Simulation summary

At the rigid-ion Morse (force field) level, Ba1 O4 Sr1 Zn2 [Amm2, No. 38] (remark: doubtful: the cell and its end members may not have kept one structure) shows a ΔE_mix vs. Cmcm BaZnO2 and Cmcm SrZnO2 of 6.447 meV per atom.